Simulation summary

r2SCAN+rVV10//rev-vdW-DF2 predicts that the elementary step C₂H₄* + O* → CH₂CH* + OH* on Ru(10-11) (remark: not checked against measurements) has a reaction energy (each species adsorbed separately) of 0.26 eV.

optB88-vdW//rev-vdW-DF2 predicts that O loss from MoO((CH₃)₃CN)* on the Mo(111) facet giving Mo((CH₃)₃CN)* + O* (remark: this method puts whole depositions too far uphill) has a reaction energy (each species adsorbed separately) of 0.68 eV.

r2SCAN+rVV10//rev-vdW-DF2 gives AlCl₃(a) → AlCl₂(a) + Cl(a) on the Rh(211) facet (remark: this method puts whole depositions too far uphill; the slab's lower magnetic state isn't used) a reaction energy (each species adsorbed separately) of -0.47 eV.

HSE06-D3(BJ)//r2SCAN+rVV10 predicts that the reaction tBuCOOH → O2CtBu* + H* (by O-H scission, opening one of the surface's Si-O bonds; tBuCOOH = pivalic acid) on methylated amorphous SiO2 (a model of SiOCH), with 2.8 Si-CH3 and 1.4 OH per nm² (1.45 nm² cell) (remark: not checked against measurements; one patch of a glass that a learned potential made; the slab may have a lower form) has a reaction energy (from the separated reactants to the adsorbed products) of -0.78 eV.